According to r2SCAN+rVV10 with HSE06 band edges, an orthorhombic NiSi(001)/cubic KHgF3(100) Schottky contact (remark: this method failed a lab check: a barrier's change between two metals on one substrate) has an electron barrier of -0.0724 eV and a hole barrier of 2.24 eV.